{"formula": "solid Al(NMe3)H3", "case": "R3m molecular crystal, 1 f.u. per primitive unit cell, hypothetical packing using the Ga analogue as template", "xc": "rev-vdW-DF2", "remark": "the crystal has an imaginary mode", "density [g/cm³]": 0.908, "lattice constant a [Å]": 9.217, "lattice constant c [Å]": 6.646, "lowest optical phonon wavenumber at Γ [cm-1]": 41}